Calculated properties

- an adlayer of atomic H on Ru(0001), 1.02 nm² cell: rev-vdW-DF2 electron work function at a surface coverage of 1.0 nm⁻² 5.30 eV, mean Bader charge per adsorbate at 1.0 per nm² -0.26 e, electron work function at a surface coverage of 3.9 nm⁻² 5.30 eV, mean Bader charge per adsorbate at 3.9 per nm² -0.26 e, electron work function at a surface coverage of 7.9 nm⁻² 5.29 eV, mean Bader charge per adsorbate at 7.9 per nm² -0.25 e